r²SCAN run on Ti3ZrCdCa3O12 (space group P2, No. 3) finished: smallest cell that fits Si(001) within 2% = 59 Å², strain at the best simple match to Si(001) = 0.2 %